First-principles data

At the r²SCANh level, HgBe$_{15}$Te$_{8}$S$_{8}$ (No. 5) shows a bandgap calculated with spin–orbit coupling (SOC) of 2.84 eV, a mass density of 4.46 g/cc and an E$_{hull}$ (compound itself excluded from the hull) of 115 meV/atom.
According to hybrid DFT (HSE06), Sr$_{7}$CaTa$_{32}$O$_{88}$ (No. 149) has a bandgap calculated with spin–orbit coupling (SOC) of 4.89 eV.
At the r²SCANh level, ScAl$_{15}$Si$_{8}$Se$_{8}$ (No. 5) shows a bandgap calculated with spin–orbit coupling (SOC) of 1.85 eV, a mass density of 2.87 g/cc and an E$_{hull}$ (compound itself excluded from the hull) of 127 meV/atom.
At the r²SCANh level, La8Ag7CuO16 (P-1) shows a bandgap calculated with spin–orbit coupling (SOC) of 3.63 eV, a mass density of 5.92 g/cc and an E$_{hull}$ (compound itself excluded from the hull) of 22 meV/atom.
At the hybrid DFT (HSE06) level, CaRu$_{15}$C$_{64}$O$_{64}$ (No. 12) shows a bandgap calculated with spin–orbit coupling (SOC) of 1.84 eV.
At the hybrid DFT (HSE06) level, La$_{8}$GaAl$_{7}$O$_{24}$ (No. 221) shows a bandgap calculated with spin–orbit coupling (SOC) of 4.85 eV, a mass density of 6.70 g/cc and an E$_{hull}$ (compound itself excluded from the hull) of 13 meV/atom.
At the r²SCANh level, PbCd$_{12}$Zn$_{3}$S$_{16}$ (No. 217) shows a bandgap calculated with spin–orbit coupling (SOC) of 1.98 eV, a mass density of 4.78 g/cc and an E$_{hull}$ (compound itself excluded from the hull) of 34 meV/atom.
According to hybrid DFT (HSE06), Ba24Sn7SiO40 (I-4m2) has a bandgap calculated with spin–orbit coupling (SOC) of 3.11 eV, a mass density of 6.05 g/cc and an E$_{hull}$ (compound itself excluded from the hull) of 95 meV/atom.